Calculated properties

Within rev-vdW-DF2, O* on Ir(211) at an acac* precoverage of 1.6 nm⁻² (1.82 nm² cell, acac: acetylacetonate) (remark: this method missed its lab check on clean surfaces; the layer has a lower arrangement that the search missed; the search may have missed a lower arrangement of the layer) is found to have a formation energy (against H2O(g) and H2(g)) of -0.14 eV.
Within rev-vdW-DF2, AlH(CH3)* on Al/Ni-terminated NiAl(110) bearing 2.4 pre-adsorbed 1-dimethylamino-2-propoxide (dmap) ligands per nm² (1.64 nm² cell, dmap: 1-dimethylamino-2-propoxide) (remark: this method missed its lab check on clean surfaces; the layer has a lower arrangement that the search missed) is found to have a formation energy (against Al(s) and CH4(g)) of -1.08 eV.